DFT results

Formula, Symmetry, Case, Functional, Remark, Result
CaRh2, Fd-3m, at 2.5 GPa, WC, -, density of electronic states g(E) within roughly 0.2 eV on either side of the Fermi level 1.047 states/eV per atom
Hf2GeSn, R3m, -, DFT-PBE, -, density of electronic states g(E) within roughly 0.2 eV on either side of the Fermi level 0.609 states/eV per atom; ⟨vF⟩ 2.728 10⁵ m/s
hexagonal Ni2In, P63/mmc, -, DFT (LDA), -, density of electronic states g(E) within roughly 0.2 eV on either side of the Fermi level 0.657 states/eV per atom
W2MoN3, P-6m2, -1% uniaxial strain along [1-100], DFT-PBE, -, density of electronic states g(E) within roughly 0.2 eV on either side of the Fermi level 0.540 states/eV per atom; E_strain 1.673 meV/atom; applied uniaxial stress (σ > 0 for tension) -5.452 GPa
Sc2YN3, I4/mmm, -0.8% (001) biaxial strain, DFT-PBEsol, -, density of electronic states g(E) within roughly 0.2 eV on either side of the Fermi level 0.028 states/eV per atom; E_strain 2.311 meV/atom; mean in-plane normal stress in the tension-positive convention -3.621 GPa
WMoSiN, Pmm2, "+3% strain along [010], no Poisson relaxation", DFT-PBE, -, density of electronic states g(E) within roughly 0.2 eV on either side of the Fermi level 0.410 states/eV per atom; ⟨vF⟩ 3.794 10⁵ m/s; E_strain 12.18 meV/atom; applied uniaxial stress (σ > 0 for tension) 9.971 GPa
Bi2RuTiO6, P4/mmm, -, DFT-r2SCAN, -, density of electronic states g(E) within roughly 0.2 eV on either side of the Fermi level 0.367 states/eV per atom; spin polarization around the Fermi energy -36.37 %; largest atomic spin magnetic moment 0.503 Bohr magnetons
B2 RuSi, -, "+3.6% shear, axes [001] and [110]", DFT-r2SCAN, doubtful, density of electronic states g(E) within roughly 0.2 eV on either side of the Fermi level 0.097 states/eV per atom
MgCoAsCl, P3m1, -, SCAN, -, density of electronic states g(E) within roughly 0.2 eV on either side of the Fermi level 0.265 states/eV per atom; ⟨vF⟩ 5.994 10⁵ m/s; spin polarization around the Fermi energy -18.74 %; largest atomic spin magnetic moment 1.833 Bohr magnetons
PdNiSi2, P21/m, -0.75% (001) biaxial strain, PW91, -, density of electronic states g(E) within roughly 0.2 eV on either side of the Fermi level 0.340 states/eV per atom; E_strain 1.223 meV/atom; mean in-plane normal stress in the tension-positive convention -1.821 GPa
NbRu, P4/mmm, at 15 GPa, DFT-PBEsol, "doubtful: the average over energy may be far from the value at the Fermi level itself, and can even change the other way", density of electronic states g(E) within roughly 0.2 eV on either side of the Fermi level 1.098 states/eV per atom
VSnZrSe6, P3m1, -, DFT (LDA), -, density of electronic states g(E) within roughly 0.2 eV on either side of the Fermi level 0.385 states/eV per atom; spin polarization around the Fermi energy 61.52 %; largest atomic spin magnetic moment 1.223 Bohr magnetons